Computed values

DFT (LDA) gives HfWO5 (Amm2) a length of lattice vector a of 3.822 Å, a b of 3.820 Å, a unit cell dimension c of 13.20 Å, a mass density of 7.623 g/cm^3 and an average nearest-neighbour interatomic distance of 1.900 Å.